Simulation summary

Calculations on K_Ga in 3C-gallium monophosphide with DFT (r2SCAN) yield a Bader charge on K for defect charge state q = 0 of 0.72 e, a Bader charge on K for defect charge state q = -1 of 0.70 e and a Bader charge on K for defect charge state q = -2 of 0.70 e.

With DFT (r2SCAN), we obtain for K on Ga's site in CuAu-ordered GaAlAs2 in P-4m2 (an ordered alloy) (remark: this charge state isn't settled) a Bader charge on K for defect charge state q = +2 of 0.77 e and a Bader charge on K for defect charge state q = 0 of 0.74 e.